DFT results

SevenNet-l3i5 (machine-learned potential) run on W2CuNiAl8 (#123) finished: ΔHf = -0.2 eV per atom
PET-OMat-S (machine-learned potential) run on ordered NbAs0.375P0.625 (#8), +2% (001) biaxial strain finished: total energy per atom referenced to zero strain = 11.22 meV atom⁻¹, half-trace of the in-plane stress tensor (compression negative) = 5.156 GPa
DFT-PBEsol run on Cu2CdSnO4 (P-3m1), at 5 GPa finished: volume = 14 Å3/atom
DFT-PBEsol run on GaTe, 2D form, in-plane strain: +0.75%, biaxial (remark: without LO-TO splitting) finished: ω_max(Γ) = 286 1/cm
DFT-HSE06 run on ordered Cd0.5Hg2.5Sb2 (#111) finished: calculated band gap Eg = 0.0 eV
DFT-PBE run on FeCo2Te4 (#12), at 5 gigapascals finished: total magnetic moment per atom = 0.1 μB/atom
DFT-PBE run on Y2Fe3Co4B3 (#191) finished: highest spin moment of any atom = 1.640 μB
rigid-ion Morse (force field) run on Ca3MgO4 (#123) finished: volume = 13 Å3/atom